We ran transition-state theory on rev-vdW-DF2//r2SCAN+rVV10 (no better than guessing on published processes) on the initial uptake of tricarbonyl(trimethylenemethane)ruthenium after the inhibitor bis(dimethylamino)dimethylsilane (100 Pa; a layer with a one-molecule gap in each cell wherever it stays, which leaves SiOCH with none) on TiN(111), with a full layer of O in the places of the next N, and H on one O in three versus methylated amorphous SiO2 (a model of SiOCH), with 2.8 Si-CH3 and 1.4 OH per nm² (precursor partial pressure 10 Pa) (remark: this method missed its lab check on sticking probabilities; first steps on ideal surfaces, not a film's selectivity; one patch of a glass that a learned potential made; the slab may have a lower form; this approach missed its lab check on selectivity; uptake on SiOCH may be too low; uptake on oxidised TiN is rough) and found that its decades of uptake selectivity, oxidised TiN over SiOCH, at 150 °C is -4.8.